Calculated properties

HfZr3Se2S6 [C2] / LDA (remark: doubtful: the cell and its end members may not have kept one structure) / mixing energy relative to HfZr3S8 and HfZr3Se8 in the C222 structure 11.09 meV per atom
monoclinic HfZr3Se7S [C2] / PBE (remark: doubtful: it includes the strain energy of another functional's geometry) / mixing energy relative to HfZr3S8 and HfZr3Se8 in the C222 structure -3.416 meV per atom